The (11-20) surface of MgZnO2 [P3m1] (8.2 Å film) was studied in WC (remark: doubtful: it includes the strain energy of another functional's geometry), where its surface formation energy equals 1.37 J m⁻². Within GGA-PBEsol, the (100) surface of orthorhombic AsMn [Pnma] (10.8 Å film) is found to have a surface formation energy of 2.10 J m⁻². Within PBE+D3(BJ), the (0001) surface of hcp K (11.7 Å film) (remark: doubtful: it includes the strain energy of another functional's geometry) is found to have a surface formation energy of 0.14 J m⁻². When K (bcc, Im-3m) is measured, the mean surface energy is 0.149 J/m². The (100) surface of orthorhombic CoNiSi<sub>2</sub> [Pmn2<sub>1</sub>] (6.3 Å film) was studied in GGA-PBE, where its surface formation energy equals 1.99 J m⁻². Within GGA-PBE, the (10-10) surface of wurtzite CdS [P6<sub>3</sub>mc] (7.3 Å film) is found to have a surface formation energy of 0.31 J m⁻². The (110) surface of AuCu2Al [Pmmm] (8.8 Å film) was studied in vdW-DF2, where its surface formation energy equals 0.75 J m⁻². Within GGA-PBEsol, the (100) surface of HfO2 [P42/nmc] (5.4 Å film) (remark: doubtful: it includes the strain energy of another functional's geometry) is found to have a surface formation energy of 1.96 J m⁻². The (001) surface of perovskite CdO<sub>3</sub>Sn (8.3 Å film) was studied in r²SCAN+D3(BJ) (remark: doubtful: it includes the strain energy of another functional's geometry), where its surface formation energy equals 1.61 J m⁻². Within PET-OMAD-S (machine-learned potential), the (11-20) surface of TlInS2-III [P63/mmc] (9.6 Å film) is found to have a surface formation energy of 0.44 J m⁻². The (010) surface of orthorhombic AsCo [Pnma] (7.0 Å film) was studied in SevenNet-l3i5 (machine-learned potential), where its surface formation energy equals 1.16 J m⁻². Within GGA-PBEsol, the (11-20) surface of rhombohedral GeN<sub>2</sub>Zn [R3m] (9.6 Å film) is found to have a surface formation energy of 1.28 J m⁻². Within r²SCAN, the (010) surface of monoclinic Al<sub>5</sub>Cu<sub>3</sub>Ni<sub>2</sub> [Cm] (4.0 Å film) is found to have a surface formation energy of 1.64 J m⁻². The (11-20) surface of rhombohedral AlAsGaN [R3m] (7.1 Å film) was studied in GGA-PBE, where its surface formation energy equals 0.07 J m⁻². The (010) surface of orthorhombic GeSiTa [Fdd2] (8.7 Å film) was studied in LDA, where its surface formation energy equals 2.22 J m⁻². The (110) surface of B19 MoIr [Pmma] (7.1 Å film) was studied in GGA-PBE, where its surface formation energy equals 3.11 J m⁻². The (0001) surface of Ru (12.7 Å film) was studied in WC (remark: doubtful: it includes the strain energy of another functional's geometry), where its surface formation energy equals 2.99 J m⁻². The (001) surface of NaCl-type BiSc (9.0 Å film) was studied in GGA-PBE (remark: doubtful: it includes the strain energy of another functional's geometry), where its surface formation energy equals 0.45 J m⁻². The (100) surface of monoclinic Ge<sub>2</sub>Si<sub>2</sub>TaTi [C2] (8.6 Å film) was studied in optB86b-vdW (remark: doubtful: it includes the strain energy of another functional's geometry), where its surface formation energy equals 1.89 J m⁻². The (100) surface of orthorhombic GeMg<sub>6</sub>SiSn [Imm2] (9.2 Å film) was studied in PW91 (remark: doubtful: it includes the strain energy of another functional's geometry), where its surface formation energy equals 0.68 J m⁻². The (11-20) surface of hexagonal MoP<sub>2</sub>Zr [P-6m2] (8.2 Å film) was studied in GGA-PBEsol, where its surface formation energy equals 2.31 J m⁻². The (110) surface of AlCu [P4/mmm] (6.0 Å film) was studied in GGA-PBEsol, where its surface formation energy equals 1.25 J m⁻². The (100) surface of D022 Al<sub>3</sub>Nb [I4/mmm] (7.7 Å film) was studied in PET-MAD-S 1.6 (machine-learned potential), where its surface formation energy equals 2.15 J m⁻². Within SevenNet-l3i5 (machine-learned potential), the (11-20) surface of 4H-ZnS [P63mc] (9.5 Å film) is found to have a surface formation energy of 0.42 J m⁻². Within GGA-PBEsol, the (110) surface of tetragonal CN<sub>2</sub>Ti<sub>2</sub>Zr [I4mm] (8.7 Å film) is found to have a surface formation energy of 1.50 J m⁻².